DFT results

[r2SCAN+SOC] Pt2ZnAg (P4/mmm), neutral Zn-on-Pt antisite, 32-atom cell, from the pure elements (remark: doubtful: it includes the strain energy of another functional's geometry): defect formation enthalpy ΔH_f = -0.5 eV
[PET-OMat-S (machine-learned potential)] TiTaCo6 (P4/mmm), neutral H interstitial, 32-atom cell, from the pure elements: defect formation enthalpy ΔH_f = -0.3 eV
[MACE-MPA-0+D3(BJ) (machine-learned potential)] rock-salt CdS (Fm-3m), neutral vacant Cd site (Va_Cd), Cd-rich limit, 32-atom supercell: defect formation enthalpy ΔH_f = 2.6 eV
[PET-MAD-S 1.6 (machine-learned potential)] LiPtAl2 (Fm-3m), neutral Al vacancy, 32-atom cell, from the pure elements: defect formation enthalpy ΔH_f = 1.5 eV
[PBEsol] InCdScO4 (R3m), neutral vacant Cd site (Va_Cd), 49-site supercell, all Δμ = 0 relative to the elemental phases: defect formation enthalpy ΔH_f = 5.5 eV
[r2SCAN] Cu2Na2TeO6 (C2/m), neutral vacant Cu site (Va_Cu), 33-site supercell, all Δμ = 0 relative to the elemental phases (remark: doubtful: it includes the strain energy of another functional's geometry): defect formation enthalpy ΔH_f = 2.5 eV
[MACE-MPA-0+D3(BJ) (machine-learned potential)] Mg4SnSiO8 (F-43m), neutral O interstitial, 28-atom cell, from the pure elements: defect formation enthalpy ΔH_f = 1.5 eV
[SevenNet-0 (machine-learned potential)] Pb2Sr2O3S (Fmm2), neutral vacant S site (Va_S), 32-site supercell, all Δμ = 0 relative to the elemental phases (remark: doubtful: it includes the strain energy of another functional's geometry): defect formation enthalpy ΔH_f = 2.5 eV